DFT results

Calculations on substitutional As on a threefold-coordinated C site with three Si neighbors near the 4H-SiC/SiO$_{2}$ interface (polar faces) (0.9 Å from the SiO$_{2}$/4H-SiC(000$\bar{1}$) C-face interface (interface 2), on the 4H-SiC side) with r2SCAN (remark: one site in one model; not checked against measurements) yield a passivation reaction energy (negative if exothermic) exchanging atoms with grey As and graphite (Fermi level at mid-gap of 4H-SiC) of -0.34 eV.